DFT results

r2SCAN on r2SCAN+rVV10 geometries gives a surface N atom (bonded to 2 H and Al, and to Hf of the adsorbate; donating 2 H bonds to N; level with the adsorbate-free surface's top heavy atom) beside the adsorbed product of the step N-H* + N-Hf(NH2)3* → (N)2Hf(NH2)2* + NH3 (earlier: HfCl4 binds at N-H and loses Cl as HCl, then NH3 replaces the grafted group's Cl with NH2, releasing HCl (three times)) on AlN(10-10) with one NH2 on each surface Al atom and one H on each surface N atom (θ = 1.08 nm⁻²) (remark: the product may have lower forms) an initial-state Bader charge of N (no core hole) of -1.65 e and a Bader atomic charge q(N) in the core-hole final state, hole charge counted of -1.46 e.